According to optB88-vdW, In2AlPAs2 (P-3m1) has a density of states within about 0.4 eV of the Fermi level of 0.457 states/eV per atom.